DFT results

Q: What does transition-state theory on rev-vdW-DF2//r2SCAN+rVV10 give for the reaction O-[C6H11]* + Hf(NMe2)4 → O-Hf(NMe2)3* + [C6H11]NMe2 (Hf(NMe2)4 = tetrakis(dimethylamido)hafnium) at a full inhibitor layer of 3-hexyne (bound by hexyne + H* → C6H11*; 3.1 per nm²) on O-terminated TiN(111) with 1 ML O on the sites of the next N layer and H on 1/3 of the O atoms (10 Pa gas pressure, 1.62 nm² cell) (remark: not checked against measurements; from a constrained structure, not a true saddle; other bonds change too; the final products' energy is unknown; with estimated vibrations)?
A: The log10 of the net rate per site in s⁻¹, ignoring competing reactions (150 °C) is -74.9, the log10 of the net rate per site in s⁻¹, ignoring competing reactions (250 °C) is -61.6 and the log10 of the net rate per site in s⁻¹, ignoring competing reactions (350 °C) is -52.5.